Q: What does r2SCAN meta-GGA give for a Ni5Ta(100) slab [Cmmm] (9.0 Å film)?
A: The mean distance to the nearest neighbour is 2.442 Å, the distance between the film's outermost nuclei is 7.218 Å and the shortest distance between two atoms is 2.400 Å.

Task: estimate the HSE06 hybrid DFT result for a neutral B vacancy in Ti4BN2 [Cmcm] (42-atom cell, from the pure elements) (remark: doubtful: it includes the strain energy of another functional's geometry).
Answer: formation energy 2.1 eV